First-principles data

r2SCAN run on CaZn₂F₆ (space group Aea2, #41) finished: net spin moment = 0.00 μB/atom
r2SCAN run on Gd2CdSe4 (space group Fd-3m) finished: net spin moment = 0.00 μB/atom
PBEsol run on TiV₅As₂ (space group P4̄m2, #115) finished: net spin moment = 0.00 μB/atom
r2SCAN run on BaLa₂Hg₆ (space group P6/mmm, #191) finished: net spin moment = 0.04 μB/atom
r2SCAN+rVV10 run on TlPbCuO2 (space group P-1) finished: net spin moment = 0.00 μB/atom
r2SCAN+rVV10 run on TaON (tantalum oxynitride) (space group Pca2₁, #29) finished: net spin moment = 0.00 μB/atom
r2SCAN run on K₂InAlTe₄ (space group I4̄, #82) finished: net spin moment = 0.00 μB/atom
r2SCAN run on Y₃GaGe (space group Pmc2₁, #26) finished: net spin moment = 0.00 μB/atom
r2SCAN+rVV10 run on Sn₂Mo₃O₈ (space group P3m1, #156) finished: net spin moment = 0.00 μB/atom
r2SCAN+D4 run on SiBr₄ (silicon tetrabromide) (space group P2₁/c, #14) finished: net spin moment = 0.00 μB/atom
r2SCAN+U run on schiavinatoite (NbBO₄) finished: net spin moment = 0.00 μB/atom
r2SCAN+rVV10 run on UO3 (space group P2/m) finished: net spin moment = 0.00 μB/atom
r2SCAN+rVV10 run on InSeI (indium selenoiodide) (space group R3m, #160) finished: net spin moment = 0.00 μB/atom
r2SCAN+rVV10 run on Ba₂YInTe₅ (space group Cmc2₁, #36) finished: net spin moment = 0.00 μB/atom
r2SCAN+rVV10 run on KNiAlF₆ (space group C2/m, #12) finished: net spin moment = 0.00 μB/atom
r2SCAN+rVV10 run on Ag2FeCl4 (space group Cmmm) finished: net spin moment = 0.00 μB/atom